Calculated properties

ScHf3Zr (space group Cm) by DFT (PBEsol) → bulk modulus 94 GPa
AgCdIrH6 (space group F-43m), on the lattice of NaCdIrH6 by DFT (PBEsol) (remark: without LO-TO splitting) → highest zone-center phonon frequency 2059 cm⁻¹
F2Sr2Te2Zn (space group P-4m2, tetragonal) by SevenNet-0+D3(BJ) (machine-learned potential) → formation energy -2.3 eV per atom
Fe2O5 (space group C2/m, monoclinic) by r2SCAN meta-GGA (remark: not the ground state) → density of states within about 0.2 eV of the Fermi level 0.248 states/eV per atom, spin polarisation near the Fermi level -66.96 %, largest spin moment on one atom 2.127 μB